Computed values

When the gas-phase reaction InHF2 → InHF + F is calculated with PBE0-D3(BJ), the length of the In-F bond to the dissociating ligand before dissociation is 1.935 Å, the summed Wiberg-Mayer bond order to the departing ligand is 0.65, the reciprocal of the compliance constant of the bond that breaks is 343 N/m, the total Bader charge of the departing ligand in the reactant complex is -0.72 e and the electronic bond dissociation energy without fragment relaxation is 466 kJ mol⁻¹. When the gas-phase reaction InF2(OH) → InF(OH) + F is calculated with PBE0-D3(BJ), the length of the In-F bond to the dissociating ligand before dissociation is 1.935 Å, the summed Wiberg-Mayer bond order to the departing ligand is 0.64, the reciprocal of the compliance constant of the bond that breaks is 347 N/m, the total Bader charge of the departing ligand in the reactant complex is -0.71 e and the electronic bond dissociation energy without fragment relaxation is 429 kJ mol⁻¹. We ran PBE0-D3(BJ) on the gas-phase reaction InH2F → InH2 + F and found that its length of the In-F bond to the dissociating ligand before dissociation is 1.962 Å, its summed Wiberg-Mayer bond order to the departing ligand is 0.62, its reciprocal of the compliance constant of the bond that breaks is 310 N/m, its total Bader charge of the departing ligand in the reactant complex is -0.75 e and its electronic bond dissociation energy without fragment relaxation is 503 kJ mol⁻¹.